{"formula": "monoclinic hafnium oxide", "case": "Ba substituting for Hf adjacent to In substituting for Hf", "xc": "DFT-HSE06", "remark": "the host may rearrange around Ba_Hf–In_Hf(-1)", "metastable transition level above valence band (-1/-2) [eV]": 2.09, "metastable transition level below conduction band (-1/-2) [eV]": 3.59}